Simulation summary

AlZr$_3$Ti$_5$WO$_{20}$ (P$\bar{1}$, no. 2) by DFT (r2SCAN) => shear modulus G 86 GPa, E 223 GPa